Calculated properties

| formula | space group | system | functional | result |
|---|---|---|---|---|
| CaMg2Cd2 | I4/mmm | - | DFT-r2SCAN | atomic volume 26 A^3/atom |
| Sn₂Al₂Se₃S | Fmm2 | -4.5% strain along [010], no Poisson relaxation | HISS | calculated band gap 0.0 eV |